Calculated properties

rhombohedral lanthanum aluminate (R-3c, No. 167), Ca_La–V_O pair, lowest formation energy configuration for each q by DD-r2SCAN (remark: rough, as the host's stress is far from linear; the pair may not be bound; its two charges lie on unlike sites or axes; not checked against measurements) -> pressure coefficient of the transition level's height above the valence band (0/-1) 0 meV/GPa, pressure coefficient of the transition level's depth below the conduction band (0/-1) -8 meV/GPa